At the MACE-MPA-0 (machine-learned potential) level, the niobium sulfide Nb2S5 (I4/mmm, No. 139) shows a shear modulus (Hill average) of 11.52 GPa, a Young's modulus (Hill average) of 32.03 GPa, an energy relative to the C2/m structure of 183.6 meV/atom, a Poisson's ratio (Hill average) of 0.391, a longitudinal speed of sound in a polycrystal of 5.250 km/s and a transverse speed of sound in a polycrystal of 2.225 km/s.
When Mg2SnO4 (spinel, Fd-3m) is measured, the longitudinal speed of sound is 6.83 km/s (polycrystal) and the transverse speed of sound is 3.91 km/s (polycrystal). According to PET-OMat-S (machine-learned potential), the magnesium tin oxide Mg2SnO4 (Pbam, No. 55) has a shear modulus (Hill average) of 65.42 GPa, a Young's modulus (Hill average) of 167.7 GPa, an energy relative to the Imma structure of 40.69 meV/atom, a Poisson's ratio (Hill average) of 0.282, a longitudinal speed of sound in a polycrystal of 6.729 km/s and a transverse speed of sound in a polycrystal of 3.709 km/s.
At the DFT (PBEsol) level, the scandium indium gallium oxide ScInGa2O6 (P-3m1, No. 164) shows a shear modulus (Hill average) of 80.41 GPa, a Young's modulus (Hill average) of 211.5 GPa, an elastic constant C11 of 290.1 GPa, an elastic constant C12 of 152.1 GPa and an elastic constant C13 of 139.3 GPa.
According to PET-OMAD-S (machine-learned potential), the tungsten molybdenum oxide W2MoO9 (Cmmm, No. 65) has a shear modulus (Hill average) of 108.0 GPa, a Young's modulus (Hill average) of 268.2 GPa, a Poisson's ratio (Hill average) of 0.241, a longitudinal speed of sound in a polycrystal of 7.522 km/s, a transverse speed of sound in a polycrystal of 4.391 km/s and an elastic Debye temperature of 587.8 K.
At the PET-OMat-S (machine-learned potential) level, ordered In0.5Ga0.5P (P-4m2, No. 115) (lattice fixed to that of InGaAs2) shows a shear modulus (Hill average) of 33.13 GPa, a Young's modulus (Hill average) of 74.65 GPa, an elastic constant C11 of 81.19 GPa, an elastic constant C12 of 1.70 GPa, an elastic constant C13 of 16.31 GPa and an elastic constant C33 of 68.80 GPa.
According to DFT (r2SCAN), KSn2AsBr2 (P-6m2, No. 187) has a shear modulus (Hill average) of 12.40 GPa, a Young's modulus (Hill average) of 32.76 GPa, an elastic constant C11 of 39.54 GPa, an elastic constant C12 of 22.84 GPa, an elastic constant C13 of 23.32 GPa and an elastic constant C33 of 60.99 GPa.
According to PET-OMat-S (machine-learned potential), ordered Cd0.75Hg0.25S0.25Te0.75 (P3m1, No. 156) has a shear modulus (Hill average) of 13.55 GPa, a Young's modulus (Hill average) of 36.22 GPa, an elastic constant C11 of 55.39 GPa, an elastic constant C12 of 29.99 GPa, an elastic constant C13 of 24.54 GPa and an elastic constant C33 of 63.31 GPa.
According to MACE-MPA-0 (machine-learned potential), LaAgV2O6 (P4/mmm) has a shear modulus (Hill average) of 59.81 GPa, a Young's modulus (Hill average) of 161.8 GPa, an elastic constant C11 of 254.5 GPa, an elastic constant C12 of 135.9 GPa, an elastic constant C13 of 155.5 GPa and an elastic constant C33 of 248.1 GPa.